Calculated properties

1. RbBr2 in C2/m, monoclinic: PBEsol volume per atom 39 Å^3/atom